DFT results

We ran r2SCAN+rVV10 on a full inhibitor layer of methanethiol (bound by MeSH + NH2* → CH3S* + NH3) on non-crystalline Si₃N₄ with 4.3 surface NH₂ and 4.3 surface NH per square nanometer (1.16 nm² cell, 3.4 molecules per nm²) (remark: one patch of a glass that a learned potential made; the slab has a lower form; this layer may not form) and found that its highest occupied level of the slab (relative to vacuum) is -5.14 eV and its lowest unoccupied level of the slab (relative to vacuum) is -1.33 eV.
We ran r2SCAN+rVV10 on the reaction O-H* + GaMe3 → O-GaMe2* + CH4 (first ligand exchange) on hydroxylated monoclinic HfO2(001), with 7.6 bridging OH per nm² (1.06 nm² cell) and found that its highest occupied level of the slab (after the step, with any gaseous product gone, relative to vacuum) is -6.42 eV, its lowest unoccupied level of the slab (after the step, with any gaseous product gone, relative to vacuum) is -2.03 eV and its change in the cell's outward dipole (after the step, with any gaseous product gone, from the surface before the step) is 0.17 e Å.
When the etch step (*Si)2(*SiH)SiF + HF(g) + H2O(g) → (*Si)(*SiH)SiF2 + *SiH + H2O(g) (HF breaking the Si-Si back bond, with H2O as the proton's relay; biaxially strained by -2%) on Si(100)-2×1 with the dangling bond of every dimer atom saturated by one H (1.14 nm² cell) is calculated with r2SCAN+rVV10 (remark: its k-points omit Γ, so the gap may be too wide), the highest occupied level of the slab (before the step, relative to vacuum) is -5.24 eV, the lowest unoccupied level of the slab (before the step, relative to vacuum) is -3.62 eV, the highest occupied level of the slab (after the step, with any gaseous product gone, relative to vacuum) is -5.41 eV and the lowest unoccupied level of the slab (after the step, with any gaseous product gone, relative to vacuum) is -3.76 eV.
We ran HSE06//r2SCAN+rVV10 on Si₀.₅Ge₀.₅(100)-2×1 capped with one H per dimer atom (1.23 nm² cell) (remark: one random arrangement of the alloy) and found that its highest occupied level of the slab (relative to vacuum) is -5.24 eV and its lowest unoccupied level of the slab (relative to vacuum) is -3.40 eV.
We ran r2SCAN+rVV10 on the etch step (*O)2SiF2 + CF4(g) → (*O)SiF3 + *OCF3 (CF4 breaking the Si-O back bond) on SiO₂ (amorphous, F coverage 4.1 nm⁻²) (at the Si that starts bonded to F at 1.56, F at 1.58, O at 1.60 and O at 1.61 Å, whose 1.61 Å bond breaks, 1.45 nm² cell) (remark: one edge is a state of the slab's back; one patch of a glass that a learned potential made; one site of one small amorphous model; the surface is metastable, as it has a lower form) and found that its highest occupied level of the slab (before the step, relative to vacuum) is -8.84 eV and its lowest unoccupied level of the slab (before the step, relative to vacuum) is -2.35 eV.
When the clean monoclinic ZrO₂(1̄11) surface (1.33 nm² cell) is calculated with r2SCAN+rVV10, the highest occupied level of the slab (relative to vacuum) is -6.85 eV and the lowest unoccupied level of the slab (relative to vacuum) is -2.73 eV.
When the reaction MoO2Cl2 → MoO2Cl* + Cl* (dissociative adsorption) on unfunctionalized a-InGaZnO₄ (1.16 nm² cell) is calculated with r2SCAN+rVV10 (remark: one patch of a glass that a learned potential made), the highest occupied level of the slab (before the step, relative to vacuum) is -7.24 eV, the lowest unoccupied level of the slab (before the step, relative to vacuum) is -5.32 eV and the change in the cell's outward dipole (at the transition state, from the surface before the step) is -0.28 e Å.
When initially clean wurtzite ZnO (101̄0) with 6.0 O per nm² replaced by F at 2 F per O (1.34 nm² cell) is calculated with r2SCAN+rVV10, the highest occupied level of the slab (relative to vacuum) is -7.26 eV and the lowest unoccupied level of the slab (relative to vacuum) is -5.89 eV.
When the etch step (*Ge)2GeF2 + HCl(g) → (*Ge)GeClF2 + *GeH (HCl breaking the Ge-Ge back bond; once the site has reacted with 1 HF) on Ge(100)-2×1 with the dangling bond of every dimer atom saturated by one H (1.28 nm² cell) is calculated with r2SCAN+rVV10 (remark: its k-points omit Γ, so the gap may be too wide), the highest occupied level of the slab (before the step, relative to vacuum) is -5.26 eV and the lowest unoccupied level of the slab (before the step, relative to vacuum) is -3.79 eV.
When the reaction H2O(g) → OH* + H* (dissociative adsorption; OH goes to the Al rest atom and H to the Al adatom) at an adatom and the nearest rest atom (bare Al and bare Al) on Al-adatom (2 × 2) structure of the clean AlN(0001) surface (1.00 nm² cell) is calculated with r2SCAN+rVV10 (remark: its k-points omit Γ, so the gap may be too wide), the highest occupied level of the slab (before the step, relative to vacuum) is -4.51 eV and the lowest unoccupied level of the slab (before the step, relative to vacuum) is -3.00 eV.
When the CoCl₂(101̄4) facet (1.49 nm² cell) is calculated with r2SCAN+rVV10, the highest occupied level of the slab (relative to vacuum) is -6.66 eV and the lowest unoccupied level of the slab (relative to vacuum) is -5.10 eV.